r²SCAN predicts that triclinic Cu6Zn2Ge (space group P-1) has a ΔEf of -0.02 eV atom⁻¹.

r²SCAN gives Ti6InBi (space group Amm2) a D_calc of 6.85 g/cm^3, a formation energy ΔEcp relative to the most competing phases of 9 meV per atom, a cohesive energy of 4.28 eV atom⁻¹ and a DOS at EF of 0.74 per eV per atom.

r²SCAN's bands fitted to HSE06's (with spin-orbit coupling) gives Ag2GaAlTe4 (space group I-4) a HSE06+SOC band gap of the bands used of 1.63 eV.

r²SCAN+rVV10 predicts that a (110)-oriented surface of tetragonal Fe2GeSi (space group P4/mmm) (non-spin-polarized) has a work function of 4.87 eV.